Simulation summary

With r²SCAN+rVV10, we obtain for the reaction O-SiMe3* + [AlMe2(OiPr)]2 → O-Al2Me3(OiPr)2* + SiMe4 (inhibitor's displacement; following O-H* + SiMe3(NMe2) → O-SiMe3* + HNMe2; the grafted Si is bonded to one O of the surface) on α-cristobalite SiO₂(101) with 4.9 Q3 silanols (single Si-OH) per nm² (1.63 nm² surface cell) (remark: the saddle covers only part of the step) a ZPE shift of the forward reaction barrier, from the adsorbed state of -0.02 eV and a zero-point vibrational energy (ZPVE) correction to the TS energy, relative to the separated reactants of -0.01 eV.

Calculations on the dissociation step *CHCCHCCO → *CHCCHC + *CO on the (100) facet of Rh with r²SCAN+rVV10//rev-vdW-DF2 (remark: the same calculation in rev-vdW-DF2 missed its lab check) yield a forward activation barrier from the adsorbed reactant of 0.53 eV and a transition-state level on the energy profile, with the gas-phase reactant as zero of -5.98 eV.

With r2SCAN, we obtain for AlFe in #221 (fully relaxed (112)[-1-11] shear deformation) (remark: a lower, probably false magnetic state was set aside; run without spin, though a magnetic state lies lower at the highest stress) a frequency of the softest non-translational phonon mode in a small supercell under 7% shear strain (negative values denote imaginary modes) of 1.19 THz.

Calculations on a surface N atom (bonded to 3 Ga, and to O of the adsorbate; 0.2 Å below the adsorbate-free surface's top heavy atom) beside adsorbed atomic O on bare GaN(10-10) (coverage 1.01 per nm²) with r²SCAN on r²SCAN+rVV10 geometries yield a ground-state q_Bader(N) of -1.01 e and a Bader charge on core-ionised N, counting the hole's positive charge of -0.88 e.